Simulation summary

Crystal  Symmetry  System  Method  Remark  Result
HgZnSe2  P3m1  +1.2% uniaxial strain along [1-100]  PBEsol  -  E_strain 0.445 meV atom⁻¹; axial stress under uniaxial loading (tensile positive) 0.574 GPa
GeBi2Se2Te2  R3m  -  rVV10  -  enthalpy of formation -0.26 eV per atom
ScTaSb2Cl2  P2/m  -  PBE+rVV10L  -  DOS near EF (about ±0.2 eV) 0.497 states/eV per atom
Mn3Co2Ni7  P2/m  -1.6% biaxial strain in the (001) plane  MACE-MPA-0 (machine-learned potential)  -  volume 11.2 A^3/atom
Ba3SrZr2O8  Amm2  +1.5% uniaxial strain along [001]  PBE  doubtful  average electron effective mass 0.53 m0
ordered ZnSe0.4Te0.6  Cm  -  HSE06@PBE  -  calculated smallest direct gap 1.926 eV
Fe2Pt3Ni3  P4mm  +1% uniaxial strain along [001]  revTPSS  -  net magnetic moment μ 1.17 μ_B/atom
HfSi2CGe2  P3m1  -  PBEsol  -  D_calc 5.729 g/cm³; average nearest-neighbor distance 2.179 Å; a-axis length 3.773 Å; c lattice constant 9.213 Å; average nearest-neighbor distance at the 3-coordinate Hf site 2.212 Å